Calculated properties

formula  space group  theory  result
tetragonal intermetallic Y3CoRu2  #123  r2SCAN meta-GGA  mean atoms-in-molecules (AIM) charge on Y 1.48 e; mean atoms-in-molecules (AIM) charge on Co -1.25 e; mean atoms-in-molecules (AIM) charge on Ru -1.59 e
K3DyBi2Se6  C2/m  r2SCAN+rVV10  mean atoms-in-molecules (AIM) charge on K 0.80 e; mean atoms-in-molecules (AIM) charge on Dy 1.90 e; mean atoms-in-molecules (AIM) charge on Bi 1.20 e; mean atoms-in-molecules (AIM) charge on Se -1.12 e
C15H24CrN3  R3  r2SCAN+rVV10  mean atoms-in-molecules (AIM) charge on N -1.09 e; mean atoms-in-molecules (AIM) charge on H 0.06 e; mean atoms-in-molecules (AIM) charge on Cr 1.66 e; mean atoms-in-molecules (AIM) charge on C 0.01 e
triclinic Rb2NaTaS4 (rubidium sodium tantalum sulfide)  #2  r2SCAN+rVV10  mean atoms-in-molecules (AIM) charge on Rb 0.84 e; mean atoms-in-molecules (AIM) charge on Na 0.86 e; mean atoms-in-molecules (AIM) charge on Ta 2.07 e; mean atoms-in-molecules (AIM) charge on S -1.15 e
Ag2ZrTeO6  Fm-3m  r2SCAN meta-GGA  mean atoms-in-molecules (AIM) charge on Ag 0.71 e; mean atoms-in-molecules (AIM) charge on Zr 2.73 e; mean atoms-in-molecules (AIM) charge on Te 3.58 e; mean atoms-in-molecules (AIM) charge on O -1.29 e
FeNi6Zn2  P-62m  r2SCAN meta-GGA  mean atoms-in-molecules (AIM) charge on Fe 0.40 e; mean atoms-in-molecules (AIM) charge on Ni -0.14 e; mean atoms-in-molecules (AIM) charge on Zn 0.21 e
monoclinic intermetallic Ba3AgSn3  #12  r2SCAN meta-GGA  mean atoms-in-molecules (AIM) charge on Ba 1.23 e; mean atoms-in-molecules (AIM) charge on Ag -0.56 e; mean atoms-in-molecules (AIM) charge on Sn -1.04 e
orthorhombic intermetallic La3Rh3Ga  #63  r2SCAN meta-GGA  mean atoms-in-molecules (AIM) charge on La 1.30 e; mean atoms-in-molecules (AIM) charge on Rh -1.29 e; mean atoms-in-molecules (AIM) charge on Ga -0.03 e
cubic intermetallic V6IrAl  #200  r2SCAN meta-GGA  mean atoms-in-molecules (AIM) charge on V 0.45 e; mean atoms-in-molecules (AIM) charge on Ir -2.44 e; mean atoms-in-molecules (AIM) charge on Al -0.26 e
monoclinic Li2Ge3Br8  #12  r2SCAN+rVV10  mean atoms-in-molecules (AIM) charge on Li 0.91 e; mean atoms-in-molecules (AIM) charge on Ge 1.00 e; mean atoms-in-molecules (AIM) charge on Br -0.60 e
monoclinic intermetallic Sr3Pd2Ga4  #12  r2SCAN meta-GGA  mean atoms-in-molecules (AIM) charge on Sr 1.38 e; mean atoms-in-molecules (AIM) charge on Pd -1.13 e; mean atoms-in-molecules (AIM) charge on Ga -0.48 e
V4ZnGaN2  P-6m2  r2SCAN meta-GGA  mean atoms-in-molecules (AIM) charge on V 1.16 e; mean atoms-in-molecules (AIM) charge on Zn -0.54 e; mean atoms-in-molecules (AIM) charge on Ga -0.65 e; mean atoms-in-molecules (AIM) charge on N -1.72 e
monoclinic Mg2BeCl6 (magnesium beryllium chloride)  #15  r2SCAN+rVV10  mean atoms-in-molecules (AIM) charge on Mg 1.73 e; mean atoms-in-molecules (AIM) charge on Be 1.73 e; mean atoms-in-molecules (AIM) charge on Cl -0.86 e
triclinic Mn2Li2Si4O11  #2  r2SCAN+U  mean atoms-in-molecules (AIM) charge on Li 0.92 e; mean atoms-in-molecules (AIM) charge on Mn 1.57 e; mean atoms-in-molecules (AIM) charge on Si 3.33 e; mean atoms-in-molecules (AIM) charge on O -1.66 e
MgNiRh  Imma  r2SCAN meta-GGA  mean atoms-in-molecules (AIM) charge on Mg 1.62 e; mean atoms-in-molecules (AIM) charge on Ni -0.41 e; mean atoms-in-molecules (AIM) charge on Rh -1.21 e
orthorhombic KCuSe (potassium copper selenide)  #63  r2SCAN+rVV10  mean atoms-in-molecules (AIM) charge on K 0.81 e; mean atoms-in-molecules (AIM) charge on Cu 0.15 e; mean atoms-in-molecules (AIM) charge on Se -0.96 e